Computed values

- Mg1 O2 S2 Zn3 (Pmm2, #25): HISS (remark: doubtful: the cell and its end members may not have kept one structure) energy of mixing from Mg2OS and Zn2OS in the Pmmn structure -40.51 meV/atom
- Mg3 O2 S2 Zn1 (Pmm2, #25): WC (remark: doubtful: it includes the strain energy of another functional's geometry) energy of mixing from Mg2OS and Zn2OS in the Pmmn structure -33.03 meV/atom